First-principles data

YbNi4As2(001) slab (P4_2/mnm), film thickness 5.5 Å
functional: HSE06 hybrid DFT
near-Fermi-level density of states (DOS, window half-width ≈ 0.2 eV): 0.652 states/eV per atom